Calculated properties

Calculations on Cs2SiB4O9 in C2 with HSE06 hybrid DFT yield a calculated least direct gap of 6.44 eV.
Calculations on Na3CuO2 (sodium copper oxide) in P42/mnm with r²SCAN, of the electrons alone, at long wavelengths yield a birefringence of 0.001 and a refractive index of 1.780.
Calculations on SnWO4 (tin tungsten oxide) in Pna21 with r2SCAN meta-GGA yield an electronic permittivity by r2SCAN of 6.38.
With r2SCAN meta-GGA, we obtain for CeIrPt2B (cerium iridium platinum boride) in P4mm a magnetic moment of 0.00 μB per atom.
With r2SCAN meta-GGA, we obtain for La2IrGa in P21/m a volume of 26.3 Å³ per atom.
Calculations on Ni3C (nickel carbide) in R-3c with r2SCAN meta-GGA yield a bulk modulus of 216 GPa.
With an independent-particle absorption spectrum (r²SCAN, shifted to HSE06's gap), we obtain for spinel ZnIn2O4 in Fd-3m (gap: HSE06, wavelength: 532, thickness: 500) a calculated height of the onset of absorption above the band gap of 0.47 eV, a refractive index at 532 nm of 2.04 and a birefringence at 532 nm of 0.000.
Calculations on Li2SiS3 in Cmc21 with r2SCAN meta-GGA yield an electronic permittivity by r2SCAN of 4.09.